At the HSE06 level, GaW4GeC2 (space group P-6m2, #187) (at the lattice parameters of V4GaGeC2) shows a calculated bandgap energy of 0.00 eV. According to HSE06, ordered IrAl0.5Ga0.5 (space group Fm-3m, #225) has a calculated bandgap energy of 0.00 eV.